Simulation summary

According to rev-vdW-DF2, the (10-10) surface of La2Pd6Sn [P-3m1] (9.9 Å film) (remark: doubtful) has a DOS within ~0.2 eV of E_F of 0.647 states/eV per atom. At the LAK level, Al3Au2PtTi2Hf [Amm2] (remark: doubtful: it includes the strain energy of another functional's geometry) shows a formation energy of -0.69 eV/atom.